Calculated properties

Al_6/θ-TaN(0001):NH (1 ML, on the next N sites), lowest flat-lying form
functional: GGA-PBEsol
remark: the flat form may be barely stable, or a saddle; an idealized termination
min. d(Al–Al), intracluster: 2.96 angstrom
shortest adsorbate–N(surface) distance: 1.98 angstrom
qB(cluster): 6.10 e
cluster–support adhesion energy, E_adh (gas-phase cluster fixed in the adsorbed geometry as reference, positive for binding): 7.51 eV